Simulation summary

When GdFe15InSi15O48 (P1) is calculated with r2SCAN+U, the shear modulus is 44 GPa and the Young's modulus is 114 GPa.
When HfPtGe (Pnma) is calculated with r²SCAN, the shear modulus is 87 GPa and the Young's modulus is 227 GPa.
We ran r2SCAN+rVV10 on BaB<sub>2</sub>S (P4/mmm) and found that its shear modulus is 45 GPa and its Young's modulus is 112 GPa.
When BaNd<sub>2</sub>Ir<sub>2</sub>H<sub>12</sub>Te (C2/m) is calculated with r²SCAN, the shear modulus is 34 GPa and the Young's modulus is 83 GPa.
Measurements on Co0.4Ni0.6 (alloy, Fm-3m) find a Young's modulus of 199.07 GPa (film, electrodeposited). We ran r²SCAN on Co<sub>2</sub>Ni<sub>3</sub> intermetallic (P4<sub>1</sub>32) and found that its shear modulus is 87 GPa and its Young's modulus is 230 GPa.
We ran r²SCAN on ordered Sc<sub>2</sub>Se<sub>2.5</sub>S<sub>0.5</sub> (C2/m) and found that its shear modulus is 32 GPa and its Young's modulus is 79 GPa.
We ran r²SCAN on the niobium arsenide NbAs (P-6m2) and found that its shear modulus is 104 GPa and its Young's modulus is 259 GPa.
When ScZrFeAl<sub>3</sub> intermetallic (R3m) is calculated with r²SCAN, the shear modulus is 81 GPa and the Young's modulus is 194 GPa.
We ran r²SCAN on CsSc6Ir6Al2Te2 (P-4m2) and found that its shear modulus is 45 GPa and its Young's modulus is 110 GPa.
When CuMgO10Se3Te (P-1) is calculated with r2SCAN+U+rVV10, the shear modulus is 34 GPa and the Young's modulus is 87 GPa.
When Ta<sub>4</sub>Ni<sub>3</sub>IrPt<sub>4</sub> intermetallic (Pm) is calculated with r²SCAN, the shear modulus is 87 GPa and the Young's modulus is 234 GPa.
When the palladium bismuth sulfide Pd<sub>8</sub>BiS (I4/mmm) is calculated with r2SCAN+rVV10, the shear modulus is 32 GPa and the Young's modulus is 85 GPa.
In the lab, Ag (Fm-3m) shows a shear modulus of 30 GPa (bulk). In the lab, Ag (fcc, Fm-3m) shows a Young's modulus of 75.8 GPa. When Ag (Amm2) is calculated with r2SCAN+rVV10, the shear modulus is 24 GPa and the Young's modulus is 64 GPa.
We ran r²SCAN on ordered W<sub>0.5</sub>Mo<sub>0.5</sub>Pt<sub>2</sub> (Pmmm) and found that its shear modulus is 148 GPa and its Young's modulus is 382 GPa.
We ran r²SCAN on Cu<sub>9</sub>Pb<sub>2</sub>Sn<sub>8</sub> intermetallic (P-3m1) and found that its shear modulus is 28 GPa and its Young's modulus is 75 GPa.
When Hf8Ga3Ge11BiTe (Amm2) is calculated with r²SCAN, the shear modulus is 73 GPa and the Young's modulus is 179 GPa.
We ran r²SCAN on NaSr4Ir12B12 (F222) and found that its shear modulus is 67 GPa and its Young's modulus is 179 GPa.
When the palladium boride Pd<sub>36</sub>B<sub>7</sub> (C2) is calculated with r²SCAN, the shear modulus is 37 GPa and the Young's modulus is 104 GPa.
When the silver chromium selenide AgCrSe<sub>2</sub> (R3m) is calculated with r2SCAN+rVV10, the shear modulus is 25 GPa and the Young's modulus is 67 GPa.
When the cadmium tin telluride Cd<sub>14</sub>SnTe<sub>16</sub> (I-42m) is calculated with r2SCAN+rVV10, the shear modulus is 10 GPa and the Young's modulus is 27 GPa.
We ran r2SCAN+rVV10 on Mg2Hg2TeSe3 (C2) and found that its shear modulus is 14 GPa and its Young's modulus is 39 GPa.
We ran r²SCAN on Pt<sub>2</sub>CuAg intermetallic (R-3m) and found that its shear modulus is 67 GPa and its Young's modulus is 181 GPa.
We ran r²SCAN on the magnesium zirconium nitride Mg<sub>2</sub>Zr<sub>6</sub>N<sub>9</sub> (Cmcm) and found that its shear modulus is 132 GPa and its Young's modulus is 330 GPa.
When the niobium molybdenum silicide NbMoSi (P-62m) is calculated with r²SCAN, the shear modulus is 122 GPa and the Young's modulus is 310 GPa.